Calculated properties

1. Ni3Si in Pm-3m, Ar migration by the interstitial mechanism, at rest Ar takes a site of Si and pushes that atom out: RPBE + harmonic transition-state theory on rescaled r²SCAN geometries and vibrations (remark: not checked against measurements; the lowest interstitial has a host atom off its site, which may take a high barrier to reach; in the undisturbed crystal it would dissolve less, bind to vacancies more strongly and perhaps move faster; the small cell strains the interstitial, raising its energy; the small cell strains the saddle, raising its energy; most of the impurity would be trapped at vacancies, so a measured diffusivity would be lower; reaching this path from the most stable site may cost more) base-10 logarithm of the diffusivity D (m²/s) at 100 °C -17.5, base-10 logarithm of the diffusivity D (m²/s) at 400 °C -13.4, base-10 logarithm of the diffusivity D (m²/s) at 800 °C -11.5, activation energy for diffusion from the Arrhenius slope at 400 °C 0.68 eV, base-10 logarithm of the Arrhenius prefactor for diffusion in m²/s at 400 °C -8.4
2. single N atom inserted into amorphous Ta50N32O18, mean over cells, no tunneling: r²SCAN + harmonic transition-state theory (remark: not checked against measurements; a site's energy may be too low, if the glass itself settled; a most stable site has a host atom moved to another place, and a lower one may have been missed; a cell of the glass isn't fully settled; the settled glass's own saddles weren't calculated, which makes the barrier unsure; an unconverged hop may be higher; exchange with the host's own atoms wasn't searched, and may be easier; for H in metallic glasses such barriers are mostly above the measured ones; a learned potential made the glass; may be off by several orders of magnitude) decimal logarithm of diffusivity D in m²·s⁻¹ at T = 25 °C -52.1, decimal logarithm of diffusivity D in m²·s⁻¹ at T = 100 °C -42.9, decimal logarithm of diffusivity D in m²·s⁻¹ at T = 400 °C -26.7